DFT results

[r²SCAN + T-matrix and Boltzmann transport] 4H-carborundum, Er atom occupying a C lattice site, 4H structure, erbium relaxes away from the quasi-cubic carbon site to resemble an interstitial next to a vacancy, net charge +3, ignoring scattering by free carriers, mean over all directions (remark: this method missed its lab check on dopants that give free carriers; the defect's scattering is probably a little low): concentration of defects at which the phonon thermal conductivity at 300 K falls by 10% = 8.8e+17 cm^-3, concentration of defects at which the phonon thermal conductivity at 300 K falls by 50% = 1.5e+19 cm^-3